Compound & Space group & Functional & Shear modulus [GPa] & Young's modulus [GPa] & Poisson ratio & Density [g/cm³] & Hydrostatic bulk modulus [GPa] & Universal anisotropy index \\
\hline
Sc₄C₂TeS & P6̄m2, hexagonal & r²SCAN & 80.2 & 197 & 0.23 & 4.51 & 119 & 0.00 \\
TaMnRu₂ & P4/mmm, tetragonal & r²SCAN & 123 & 315 & 0.28 & 12.4 & 240 & 0.13 \\